First-principles data

[DFT-PBEsol] Ag2RhMg3 (space group P-3m1), neutral Mg on the Rh site, cell size N_atoms = 48: near-Fermi-level density of states (DOS, window half-width ≈ 0.4 eV) = 0.334 states/eV per atom
[DFT-PBEsol] Ga2Ti, (001)-oriented slab, roughly 12 Å in thickness, outermost Ga sites occupied by Ge: work function φ = 4.01 eV